According to DFT-HSE06, KBaWN3 (Cmce) has a formation energy per atom of -0.8 eV/atom.
At the DFT-r2SCAN level, Zr2MnAl3 (R-3m) (remark: the magnetic order is undecided) shows a maximum atomic magnetic moment μ_max of 3.43 Bohr magnetons, a volume magnetization μ0M of 0.00 T, an abs((N_↑ − N_↓)/(N_↑ + N_↓)) at EF of 0.00 % and a FM stabilisation energy against the most favourable competing order of -3 meV per magnetic atom.
According to a search for surface states (r2SCAN), GaAl3O6 (R-3) has a calculated extension of empty surface states into the gap from the conduction band edge of 1.28 eV, a calculated extent of occupied surface states into the band gap of 0.16 eV and a calculated combined extension of occupied and unoccupied surface states into the gap of 1.44 eV.
According to DD-r2SCANH, Na2Ti3O7 (sodium trititanate) (P21/m) has a bandgap difference (lowest direct − fundamental, DD-r2SCANH) of 0.03 eV.
At the DFT-r2SCAN level, the (10-11) surface of Zr2W3Os (R-3m) shows a workfunction of 3.0 eV.
At the DFT-r2SCAN level, Lu2TiTa2Si4 (P21) shows a magnetization M of 0.0 Bohr magnetons per atom.
At the r2SCAN+U+rVV10 level, the (111) facet of CuReO4 (copper(I) perrhenate) (P-43m) (remark: may be polar) shows a specific surface energy of 0.6 J m⁻².
At the DFT-r2SCAN level, Ta3Nb4C7 (P63/m) shows a formation energy per atom of -0.7 eV/atom.